Computed values

| Crystal | System | Theory | Remark | Result |
|---|---|---|---|---|
| amorphous In-Zn mixed oxide with a molar In-to-Zn ratio of 1:1 | O atom (bonded to 3 In and 1 Zn; 3.41 Å from the defect) at interstitial H (charge +1; as a hydroxyl; nearest metals Zn at 2.3 Å, Zn at 2.5 Å, In at 2.6 Å, Zn at 2.9 Å and In at 2.9 Å) | r2SCAN meta-GGA | such values missed their lab check; a learned potential made the glass | C_Q (e²qQ/h) of ¹⁷O -2.02 MHz; asymmetry ηQ of the quadrupole coupling tensor 0.24 |
| amorphous In-Ga mixed oxide with a molar In-to-Ga ratio of 1:1 | O atom (bonded to 1 In and 2 Ga at 1.84 to 2.08 Å), defect-free quenched configuration #1 | r2SCAN with semicore states | such values missed their lab check; a learned potential made the glass | C_Q (e²qQ/h) of ¹⁷O 5.57 MHz |
| amorphous InGaZnO4 with 6.9 OH per nm² | reaction O-H* + O-SiH3* → (O)2SiH2* + H2 (later ligand exchange; following O-H* + SiH3(NiPr2) → O-SiH3* + HNiPr2; the grafted Si is bonded to one O of the surface), 1.16 nm² cell | RPBE//r2SCAN+rVV10 | r2SCAN+rVV10 missed its lab check on barriers; a higher saddle may lie on the way; may be largely strain; one patch of a glass that a learned potential made | energy barrier 1.40 eV; backward barrier from the adsorbed products 1.97 eV |
| layered hexagonal (held flat) Al0.67Sc0.33N with La on 16.7% of the cation sites | clamped to the wurtzite phase's (0001) plane at 0% biaxial strain, one quasi-random Al24Sc16La8N48 cell | r2SCAN+rVV10 | - | volume per cation site 24.54 Å^3; axial ratio c/a 1.421; average in-plane stress (positive = tensile, negative = compressive) -12.9 GPa |
| RuCl2(CO)3(a) → RuCl2(CO)2(a) + CO(a) at the Al-terminated RuAl(100) surface | - | optB88-vdW//rev-vdW-DF2 | this method puts whole depositions too far uphill | ΔEr (each adsorbed species calculated separately) -0.11 eV |
| amorphous 1:1:2 indium-gallium-zinc oxide | non-defective | LAK on r2SCAN geometries | such values missed their lab check; a learned potential made the glass | ensemble average of the mean ¹⁷O C_Q magnitude over 6 quenched structures 3.28 MHz; lower end of the range of mean ¹⁷O C_Q magnitudes across 6 quenched samples 3.09 MHz; average magnitude of the ¹⁷O quadrupole coupling constant C_Q, highest of 6 melt-quenched structures 3.42 MHz; scatter (1σ) of the mean size of the quadrupole coupling C_Q of ¹⁷O (over 6 quenched samples) 0.11 MHz; mean size of the quadrupole coupling C_Q of ⁶⁷Zn (mean over 6 quenched samples) 22.5 MHz; mean size of the quadrupole coupling C_Q of ⁶⁷Zn (lowest of 6 quenched samples) 20.5 MHz |
| gas-phase abstraction Pt(CH3)3Cp + H → Pt(CH2)(CH3)2Cp + H2 | - | transition-state theory with Eckart tunneling on PBE0-D3(BJ)//ωB97X-D3(BJ) | not checked against measurements | log₁₀ of the second-order rate constant (cm³ molecule⁻¹ s⁻¹) in the infinite-pressure limit at 100 °C -13.4; log₁₀ of the second-order rate constant (cm³ molecule⁻¹ s⁻¹) in the infinite-pressure limit at 200 °C -13.0; log₁₀ of the second-order rate constant (cm³ molecule⁻¹ s⁻¹) in the infinite-pressure limit at 300 °C -12.7; log₁₀ of the second-order rate constant (cm³ molecule⁻¹ s⁻¹) in the infinite-pressure limit at 400 °C -12.4 |
| pair of neutral I and Lu atoms in vacuum | collision: head-on, energy: CM frame, electronic state: lowest found | scalar-relativistic Hartree-Fock | not checked against measurements | closest-approach distance at 1000 eV 0.741 Å; closest-approach distance at 3000 eV 0.546 Å |